{"formula": "alpha-gallium nitride", "case": "Fe_Ga-P_N associate, charge -1, spin 2, about Cs symmetry, nucleus: Ga with 4 N at 1.90 to 1.96 Å, 3.22 Å from the atom with the most spin, mean of 2 alike", "xc": "DFT-HSE06", "remark": "the isotropic part lacks core polarization", "smallest-magnitude principal value of the ⁶⁹Ga hyperfine tensor [MHz]": 9.26, "middle principal value of A(⁶⁹Ga) by magnitude [MHz]": 9.98, "gallium-69 hyperfine parameter along the principal axis of strongest coupling [MHz]": 11.8}